Computed values

Within r²SCAN+rVV10 on rescaled rev-vdW-DF2 geometries, the Ru(0001) slab with a single In-for-Ru substitution at 4.2 Å depth (remark: the same calculation in rev-vdW-DF2 missed its lab check on pure metals) is found to have an E<sub>form</sub>(In_Ru) with respect to InH<sub>3</sub>(g) − 3/2 H<sub>2</sub>(g) and solid Ru of -1.11 eV.